Simulation summary

Pb2AlCo2 in P-3m1, No. 164, (10-10)-oriented surface, 3.5 Å slab | DFT-LDA | surface energy σ: 1.55 J/m2
IrTiO4 in Cmmm, No. 65, (010)-oriented surface, 13.1 Å slab | SevenNet-l3i5 (machine-learned potential) | surface energy σ: 0.67 J/m2
Al2NiCo in Pmm2, No. 25, (110)-oriented surface, 6.5 Å slab | GGA-PBE | surface energy σ: 1.34 J/m2
Al6As3SbP2 in Cm, No. 8, (010)-oriented surface, 6.0 Å slab | GGA-PBEsol | surface energy σ: 0.93 J/m2
NbTiGe2Si2 in C2, No. 5, (100)-oriented surface, 4.3 Å slab | MACE-MPA-0 (machine-learned potential) | surface energy σ: 1.41 J/m2
TiZrSi4 in Pmmn, No. 59, (010)-oriented surface, 7.2 Å slab | DFT-LDA | surface energy σ: 1.86 J/m2
Ni2LaSi2 in I4/mmm, No. 139, (100)-oriented surface, 4.1 Å slab | GGA-PBE (remark: doubtful: it includes the strain energy of another functional's geometry) | surface energy σ: 1.46 J/m2
LuNaO2 in I41/amd, No. 141, (001)-oriented surface, 5.0 Å slab | SevenNet-0 (machine-learned potential) | surface energy σ: 0.86 J/m2
C49 TiSi2 in Cmcm, No. 63, (001)-oriented surface, 8.8 Å slab | PET-OMAD-S (machine-learned potential) | surface energy σ: 1.85 J/m2
InAl5N6 in P31m, No. 157, (10-10)-oriented surface, 4.8 Å slab | DFT-LDA (remark: doubtful: it includes the strain energy of another functional's geometry) | surface energy σ: 2.44 J/m2
Sn3STe2 in P-3m1, No. 164, (10-10)-oriented surface, 15.0 Å slab | DFT-LDA (remark: doubtful: it includes the strain energy of another functional's geometry) | surface energy σ: 0.44 J/m2
α-SnS, (010)-oriented surface, 6.0 Å slab | GGA-PBEsol (remark: doubtful: it includes the strain energy of another functional's geometry) | surface energy σ: 0.51 J/m2
2H-AlN, (10-10)-oriented surface, 16.3 Å slab | SevenNet-0 (machine-learned potential) | surface energy σ: 2.08 J/m2
ferroelectric orthorhombic HfO2, (100)-oriented surface, 10.4 Å slab | DFT-LDA (remark: doubtful: it includes the strain energy of another functional's geometry) | surface energy σ: 1.94 J/m2
CaGa2 in P63/mmc, (10-10) surface, 15.3 Å film | PET-OMat-S (machine-learned potential) | surface energy σ: 1.15 J/m2
CuPt-ordered Ga2PAs, (11-20)-oriented surface, 5.9 Å slab | GGA-PBEsol | surface energy σ: 0.81 J/m2
B2 CoAl in Pm-3m, (110) surface, 10.1 Å film | PET-OMat-S (machine-learned potential) | surface energy σ: 2.09 J/m2
PbSO3 in P21/m, (010) surface, 10.8 Å film | r²SCAN | surface energy σ: 0.41 J/m2
LiAsSe2 in C2/m, No. 12, (110)-oriented surface, 16.3 Å slab | optB86b-vdW (remark: doubtful: it includes the strain energy of another functional's geometry) | surface energy σ: 0.30 J/m2
NbHfC2 in P4/mmm, No. 123, (110)-oriented surface, 6.9 Å slab | GGA-PBE | surface energy σ: 1.48 J/m2
BiLi in P4/mmm, No. 123, (110)-oriented surface, 14.2 Å slab | PET-OMAD-S (machine-learned potential) | surface energy σ: 0.46 J/m2
TiK2F6 in P-3m1, No. 164, (10-10)-oriented surface, 15.1 Å slab | GGA-PBE | surface energy σ: 0.17 J/m2
L10 NiZn in P4/mmm, (110) surface, 5.8 Å film | vdW-DF2 (remark: doubtful: it includes the strain energy of another functional's geometry) | surface energy σ: 1.42 J/m2
Co2Fe3 in Fmmm, No. 69, (010)-oriented surface, 3.9 Å slab | GGA-PBEsol | surface energy σ: 2.61 J/m2